| crystal | symmetry | system | experiment | functional | result |
|---|---|---|---|---|---|
| B2 ScCu | Pm-3m | - | - | LDA | DOS within ~0.2 eV of EF 0.647 states/eV per atom; average vF 5.032 10⁵ m/s; ħω_p (directional average) 5.359 eV; product of resistivity and electron mean free path, averaged over directions 9.268 10⁻¹⁶ Ω m² |
| OsO2 | P42/mnm | +3% biaxial strain in the (001) plane | - | GGA-PBE | DOS within ~0.2 eV of EF 0.630 states/eV per atom |
| rocksalt scandium nitride | Fm-3m | +2.4% uniaxial strain along [110], other dimensions held | - | LDA | DOS within ~0.2 eV of EF 0.033 states/eV per atom; strain energy per atom 8.428 meV atom⁻¹; uniaxial tensile stress (negative in compression) 10.14 GPa |
| WC-type tantalum nitride | - | at 3 GPa | - | r²SCAN | DOS within ~0.2 eV of EF 0.027 states/eV per atom |
| W2Zr | Fd-3m | +1% biaxial strain in the (110) plane | - | r²SCAN | DOS within ~0.2 eV of EF 0.418 states/eV per atom; strain energy per atom 4.097 meV atom⁻¹; half-trace of the in-plane stress tensor (compression negative) 3.553 GPa |
| C15 Ru2La | - | - | - | GGA-PBEsol | DOS within ~0.2 eV of EF 1.362 states/eV per atom; elastic stiffness constant C11 157.4 GPa; elastic stiffness constant C12 164.3 GPa; elastic stiffness constant C44 11.58 GPa |
| δ′-niobium nitride | P63/mmc | at 4 GPa | - | RPBE | DOS within ~0.2 eV of EF 0.212 states/eV per atom; average vF 4.301 10⁵ m/s |
| ordered Zr0.5Hf0.5NbN2 | P-6m2 | - | - | GGA-PBEsol | DOS within ~0.2 eV of EF 0.362 states/eV per atom; GH 173.6 GPa; Hill-averaged Young's modulus 437.1 GPa; elastic stiffness constant C11 549.6 GPa; elastic stiffness constant C12 184.5 GPa; elastic stiffness constant C13 163.2 GPa |
| Ag3OI | Pm-3m | - | - | GGA-PBEsol | DOS within ~0.2 eV of EF 0.275 states/eV per atom; GH 3.16 GPa; Hill-averaged Young's modulus 9.37 GPa; elastic stiffness constant C11 90.89 GPa; elastic stiffness constant C12 73.00 GPa; elastic stiffness constant C44 1.30 GPa |
| β-tin silicon | - | - | Si (Fd-3m): shear modulus 66.2 GPa, Young's modulus 169 GPa (single crystal, bulk crystal) | r²SCAN | DOS within ~0.2 eV of EF 0.330 states/eV per atom; average vF 13.32 10⁵ m/s; GH 58.20 GPa; Hill-averaged Young's modulus 148.7 GPa; elastic stiffness constant C11 165.9 GPa; elastic stiffness constant C12 110.6 GPa |
| Al2W3Ta3 | R32 | - | - | GGA-PBE | DOS within ~0.2 eV of EF 0.857 states/eV per atom |
| W2Ti | I4/mmm | - | - | WC | DOS within ~0.2 eV of EF 0.934 states/eV per atom; average vF 4.470 10⁵ m/s |
| Ga4Sr | I4/mmm | - | - | GGA-PBE | DOS within ~0.2 eV of EF 0.212 states/eV per atom |
| Zn3Au | Fm-3m | - | - | GGA-PBE | DOS within ~0.2 eV of EF 0.231 states/eV per atom; average vF 13.73 10⁵ m/s |
| AgCo2W | P4/mmm | - | - | r²SCAN | DOS within ~0.2 eV of EF 1.174 states/eV per atom; average vF 2.117 10⁵ m/s |
| Ti2Ga | P63/mmc | -3% biaxial strain in the (0001) plane | - | GGA-PBEsol | DOS within ~0.2 eV of EF 1.002 states/eV per atom; ħω_p (directional average) 3.570 eV; in-plane Drude plasma frequency 3.097 eV; bare c-axis plasma frequency ωp,c 4.364 eV; product of resistivity and electron mean free path, averaged over directions 11.09 10⁻¹⁶ Ω m²; basal-plane ρλ 13.86 10⁻¹⁶ Ω m² |